Calculated properties

| compound | space group | system | theory | result |
|---|---|---|---|---|
| CsMoO2F3 | Imma | - | G0W0@r2SCAN | theoretical difference between the direct and fundamental G0W0 band gaps without excitonic effects 0.03 eV |
| Ca$_{3}$In$_{2}$O$_{6}$ | Pmc2$_{1}$, #26 | - | HSE06 | ΔH$_{f}$ -2.36 eV atom⁻¹ |
| KCaI$_{3}$ (potassium calcium triiodide) | Cmcm, #63 | - | HSE06 | theoretical minimum direct energy gap 4.80 eV |
| Sc$_{3}$IrO | Cmcm, #63 | (132) surface plane | r2SCAN | surface energy γ 1.41 J m⁻² |
| Gd$_{3}$NSe$_{3}$ | Pnma, #62 | - | r2SCAN | D$_{calc}$ 7.17 g/cm³; energy relative to the most stable decomposition products -5 meV/atom; E$_{coh}$ 5.58 eV atom⁻¹ |
| Tl$_{3}$PbBi | C2/m, #12 | (311) surface plane | r2SCAN+rVV10 | work function φ 3.92 eV |
| La7Ir3 | P63mc | - | r2SCAN | D$_{calc}$ 8.70 g/cm³; energy relative to the most stable decomposition products -5 meV/atom; E$_{coh}$ 5.52 eV atom⁻¹; DOS at E$_{F}$ 1.05 per eV per atom |
| La$_{6}$CoIn$_{2}$ | P$\bar{6}$2m, #189 | - | r2SCAN | net magnetic moment μ 0.00 μ_B/atom |
| α-ZnP2 | P43212 | (001) surface | r2SCAN | surface energy γ 0.62 J m⁻² |
| Ag$_{2}$Ga$_{2}$SeS$_{3}$ | C2, #5 | Be replacing Ga | r2SCAN, against HSE06's band edges | donor level below the CBM 1.95 eV; acceptor level above the VBM 0.08 eV; depth of the defect's deepest level from the nearer band edge 0.08 eV |
| ordered Ga$_{0.875}$Al$_{0.125}$Bi | F$\bar{4}$3m, #216 | - | PBEsol | net magnetic moment μ 0.00 μ_B/atom |
| Tl$_{2}$BeGeTe$_{4}$ | I$\bar{4}$2m, #121 | - | r2SCAN+rVV10 | net magnetic moment μ 0.00 μ_B/atom |